Simulation summary

We ran r2SCAN+rVV10 on the reaction Ge-O + H2O → Ge-OH + H-O of one molecule with one Ge-O bond in GeO2 with an amorphous structure (at one 1.75 Å bond picked as typical, with the attacked Ge bonded to 4 O, and the leaving O to 2 Ge at an angle of 122° to the bond, at the transition state) (remark: a learned potential made the glass; the attacked bond doesn't fully break) and found that its net Bader charge of the germanium atom under attack is 2.55 e, its Bader charge of the leaving oxygen is -1.29 e, its atoms-in-molecules (AIM) net charge of the molecule's oxygen is -1.29 e and its net Bader charge on the transferring H is 0.64 e.